{"compound": "gas-phase reaction AlCpI2 → AlI2 + Cp", "method": "a collision-limit estimate on ωB97M-V//PBE0-D3(BJ) with Lindemann falloff", "remark": "not checked against measurements", "log10(k_max / s⁻¹) at 300 °C in 100 Pa N2, with k_max an upper bound on the rate constant": -10.5}
{"compound": "gas-phase reaction CH3C(CH3)O → CH3CO + CH3", "method": "a collision-limit estimate on PBE0-D3(BJ) with Lindemann falloff", "remark": "not checked against measurements", "log10(k_max / s⁻¹) at 300 °C in 100 Pa N2, with k_max an upper bound on the rate constant": -12.8}
{"compound": "gas-phase reaction CH3CH2NHCH3 → CH3NHCH2 + CH3", "method": "a collision-limit estimate on PBE0-D3(BJ) with Lindemann falloff", "remark": "not checked against measurements", "log10(k_max / s⁻¹) at 300 °C in 100 Pa N2, with k_max an upper bound on the rate constant": -11.1}
{"compound": "gas-phase reaction BH2F → BHF + H", "method": "a collision-limit estimate on ωB97M(2)//PBE0-D3(BJ) with Lindemann falloff", "remark": "not checked against measurements", "log10(k_max / s⁻¹) at 300 °C in 100 Pa N2, with k_max an upper bound on the rate constant": -28.0}
{"compound": "gas-phase reaction Al(EtCp)(CH3)2 → Al(EtCp)(CH3) + CH3", "method": "a collision-limit estimate on r2SCAN-D4//PBE0-D3(BJ) with Lindemann falloff", "remark": "not checked against measurements", "log10(k_max / s⁻¹) at 300 °C in 100 Pa N2, with k_max an upper bound on the rate constant": -8.7}
{"compound": "gas-phase reaction CH3NHCH2CH2N(CH3)CH3 → CH3NHCH2CH2NCH3 + CH3", "method": "a collision-limit estimate on PBE0-D3(BJ) with Lindemann falloff", "remark": "not checked against measurements", "log10(k_max / s⁻¹) at 300 °C in 100 Pa N2, with k_max an upper bound on the rate constant": -8.1}
{"compound": "gas-phase reaction WO2Cl2 → WOCl2 + O", "method": "a collision-limit estimate on ωB97M-V//PBE0-D3(BJ) with Lindemann falloff", "remark": "not checked against measurements; unsure, as CCSD(T) disagrees; a ground state's spin is unsure", "log10(k_max / s⁻¹) at 300 °C in 100 Pa N2, with k_max an upper bound on the rate constant": -41.9}
{"compound": "the gas-phase reaction CH3CH(CH3)NCHCHNC(CH2)CH3 → CH3C(CH2)NCHCHNC(CH3)CH3 + H", "method": "a collision-limit estimate on ωB97M(2)//PBE0-D3(BJ) with Lindemann falloff", "remark": "not checked against measurements", "log10(k_max / s⁻¹) at 300 °C in 100 Pa N2, with k_max an upper bound on the rate constant": -13.3}
{"compound": "gas-phase reaction Zn(C2H5)(acac) → Zn(C2H5)(CH3) + CH3C(O)CHCO", "system": "acac: acetylacetonate", "method": "transition-state theory on ωB97M-V//PBE0-D3(BJ) with Lindemann falloff", "remark": "this method missed its lab check on main-group rates; a bond opens before this saddle, over an unknown barrier", "log10(k_max / s⁻¹) at 300 °C in 100 Pa N2, with k_max an upper bound on the rate constant": -8.7}
{"compound": "gas-phase reaction AlF2I → AlF2 + I", "method": "a collision-limit estimate on ωB97M(2)//PBE0-D3(BJ) with Lindemann falloff", "remark": "not checked against measurements", "log10(k_max / s⁻¹) at 300 °C in 100 Pa N2, with k_max an upper bound on the rate constant": -17.2}
{"compound": "gas-phase reaction dmbd → CH3C(CH2)C(CH2)CH2 + H", "system": "dmbd: 2,3-dimethylbutadiene", "method": "a collision-limit estimate on PBE0-D3(BJ) with Lindemann falloff", "remark": "not checked against measurements", "log10(k_max / s⁻¹) at 300 °C in 100 Pa N2, with k_max an upper bound on the rate constant": -15.6}
{"compound": "gas-phase reaction cyclo[CH2CH2CH2CH2CH2] → cyclo[CH2CH2CH2CH2CH] + H", "method": "a collision-limit estimate on r2SCAN-D4//PBE0-D3(BJ) with Lindemann falloff", "remark": "not checked against measurements", "log10(k_max / s⁻¹) at 300 °C in 100 Pa N2, with k_max an upper bound on the rate constant": -16.3}
{"compound": "gas-phase reaction Pt(CH2CHCH2)2 → Pt(CH2CHCH2) + CH2CHCH2", "method": "a collision-limit estimate on ωB97M(2)//PBE0-D3(BJ) with Lindemann falloff", "remark": "not checked against measurements", "log10(k_max / s⁻¹) at 300 °C in 100 Pa N2, with k_max an upper bound on the rate constant": -17.1}
{"compound": "the gas-phase reaction Mo((CH3)3CN)2Cl2 → Mo((CH3)3CN)Cl2 + (CH3)3CN", "method": "a collision-limit estimate on CCSD(T)//PBE0-D3(BJ) with Lindemann falloff", "remark": "not checked against measurements; a species has a lower, rearranged form", "log10(k_max / s⁻¹) at 300 °C in 100 Pa N2, with k_max an upper bound on the rate constant": -19.7}
{"compound": "gas-phase reaction SiF(CH3)3 → SiF(CH2)(CH3)2 + H", "method": "a collision-limit estimate on CCSD(T)//PBE0-D3(BJ) with Lindemann falloff", "remark": "not checked against measurements", "log10(k_max / s⁻¹) at 300 °C in 100 Pa N2, with k_max an upper bound on the rate constant": -21.0}
{"compound": "gas-phase reaction RuO3 → RuO2 + O", "method": "a collision-limit estimate on ωB97M(2)//PBE0-D3(BJ) with Lindemann falloff", "remark": "not checked against measurements; the products need a change of spin", "log10(k_max / s⁻¹) at 300 °C in 100 Pa N2, with k_max an upper bound on the rate constant": -27.3}
{"compound": "the gas-phase reaction SiCl3OCH3 → SiCl3OCH2 + H", "method": "a collision-limit estimate on ωB97M-V//PBE0-D3(BJ) with Lindemann falloff", "remark": "not checked against measurements", "log10(k_max / s⁻¹) at 300 °C in 100 Pa N2, with k_max an upper bound on the rate constant": -20.1}
{"compound": "gas-phase reaction cyclo[C(CH3)(SiCl3)CHCHCHCH] → MeCp + SiCl3", "method": "a collision-limit estimate on CCSD(T)//PBE0-D3(BJ) with Lindemann falloff", "remark": "not checked against measurements", "log10(k_max / s⁻¹) at 300 °C in 100 Pa N2, with k_max an upper bound on the rate constant": -7.3}
{"compound": "gas-phase reaction cyclo[CH2CH2CH2CH2CH2CH2CHCH] → cyclo[CH2CH2CH2CH2CH2CHCHCH] + H", "method": "a collision-limit estimate on CCSD(T)//PBE0-D3(BJ) with Lindemann falloff", "remark": "not checked against measurements; the program warned about an electronic state", "log10(k_max / s⁻¹) at 300 °C in 100 Pa N2, with k_max an upper bound on the rate constant": -15.3}
{"compound": "the gas-phase reaction WOCl2 → WOCl + Cl", "method": "a collision-limit estimate on PBE0-D3(BJ) with Lindemann falloff", "remark": "not checked against measurements; a ground state's spin is unsure", "log10(k_max / s⁻¹) at 300 °C in 100 Pa N2, with k_max an upper bound on the rate constant": -27.1}
{"compound": "gas-phase reaction RuO4 → RuO3 + O", "method": "a collision-limit estimate on ωB97M-V//PBE0-D3(BJ) with Lindemann falloff", "remark": "not checked against measurements; unsure, as CCSD(T) disagrees; the products need a change of spin", "log10(k_max / s⁻¹) at 300 °C in 100 Pa N2, with k_max an upper bound on the rate constant": -14.3}
{"compound": "gas-phase reaction AlH2(dmap) → AlH(dmap) + H", "system": "dmap: 1-dimethylamino-2-propoxide", "method": "a collision-limit estimate on ωB97M-V//PBE0-D3(BJ) with Lindemann falloff", "remark": "not checked against measurements", "log10(k_max / s⁻¹) at 300 °C in 100 Pa N2, with k_max an upper bound on the rate constant": -18.0}
{"compound": "gas-phase reaction CH3CH2NHCH3 → CH3CH2NH + CH3", "method": "a collision-limit estimate on r2SCAN-D4//PBE0-D3(BJ) with Lindemann falloff", "remark": "not checked against measurements", "log10(k_max / s⁻¹) at 300 °C in 100 Pa N2, with k_max an upper bound on the rate constant": -9.0}
{"compound": "gas-phase reaction TaH3Cp2 → TaH2Cp2 + H", "method": "a collision-limit estimate on CCSD(T)//PBE0-D3(BJ) with Lindemann falloff", "remark": "not checked against measurements", "log10(k_max / s⁻¹) at 300 °C in 100 Pa N2, with k_max an upper bound on the rate constant": -7.5}
{"compound": "gas-phase reaction Ru(EtCp)(dmpd) → Ru(dmpd) + EtCp", "system": "dmpd: 2,4-dimethylpentadienyl", "method": "a collision-limit estimate on ωB97M(2)//PBE0-D3(BJ) with Lindemann falloff", "remark": "not checked against measurements; far from the other functionals", "log10(k_max / s⁻¹) at 300 °C in 100 Pa N2, with k_max an upper bound on the rate constant": -29.5}
{"compound": "the gas-phase reaction CH2C(NH2)NH2 → CH2C(NH)NH2 + H", "method": "a collision-limit estimate on CCSD(T)//PBE0-D3(BJ) with Lindemann falloff", "remark": "not checked against measurements", "log10(k_max / s⁻¹) at 300 °C in 100 Pa N2, with k_max an upper bound on the rate constant": -15.5}
{"compound": "the gas-phase reaction MoOCl2 → MoCl2 + O", "method": "a collision-limit estimate on ωB97M-V//PBE0-D3(BJ) with Lindemann falloff", "remark": "not checked against measurements", "log10(k_max / s⁻¹) at 300 °C in 100 Pa N2, with k_max an upper bound on the rate constant": -43.2}
{"compound": "gas-phase reaction WOI2 → WOI + I", "method": "a collision-limit estimate on r2SCAN-D4//PBE0-D3(BJ) with Lindemann falloff", "remark": "not checked against measurements", "log10(k_max / s⁻¹) at 300 °C in 100 Pa N2, with k_max an upper bound on the rate constant": -16.2}
{"compound": "gas-phase reaction cyclo[C(CHCH2)CHCHCHCHCH] → cyclo[C(CCH2)CHCHCHCHCH] + H", "method": "a collision-limit estimate on CCSD(T)//PBE0-D3(BJ) with Lindemann falloff", "remark": "not checked against measurements", "log10(k_max / s⁻¹) at 300 °C in 100 Pa N2, with k_max an upper bound on the rate constant": -22.4}
{"compound": "gas-phase reaction RhCl(PF3)2 → RhCl(PF3) + PF3", "method": "a collision-limit estimate on ωB97M(2)//PBE0-D3(BJ) with Lindemann falloff", "remark": "not checked against measurements; spin-orbit coupling is treated only roughly; a ground state's spin is unsure; the products need a change of spin", "log10(k_max / s⁻¹) at 300 °C in 100 Pa N2, with k_max an upper bound on the rate constant": -0.7}
{"compound": "gas-phase reaction Al(CH3O)I2 → AlI2 + CH3O", "method": "a collision-limit estimate on CCSD(T)//PBE0-D3(BJ) with Lindemann falloff", "remark": "not checked against measurements", "log10(k_max / s⁻¹) at 300 °C in 100 Pa N2, with k_max an upper bound on the rate constant": -23.7}
{"compound": "the gas-phase reaction AlH(CH3)F → AlHF + CH3", "method": "a collision-limit estimate on CCSD(T)//PBE0-D3(BJ) with Lindemann falloff", "remark": "not checked against measurements", "log10(k_max / s⁻¹) at 300 °C in 100 Pa N2, with k_max an upper bound on the rate constant": -14.6}